First-principles data

| crystal | space group | system | functional | remark | result |
|---|---|---|---|---|---|
| full-Heusler MnCo₂Al | - | +0.8% biaxial strain parallel to (001) | r2SCAN meta-GGA | - | lowest optical phonon frequency at Γ (imaginary shown as negative) 240.6 cm⁻¹ |
| Pt3 S2 Se2 Te2 | P3m1 | - | DFT-LDA | doubtful: it relaxed to a cell whose proportions differ from the given one's by over 8% | DOS near E_F (about ±0.2 eV) 0.418 states/eV per atom |
| O7 Pb2 Sb2 | Imma | - | DFT (PBEsol) | - | incompressibility 146 GPa |
| Bi1 In1 O2 | P6₃/mmc | -3.6% (11-20) biaxial strain, out-of-plane dimension fixed | r2SCAN meta-GGA | - | calculated band gap E_g 0.00 eV |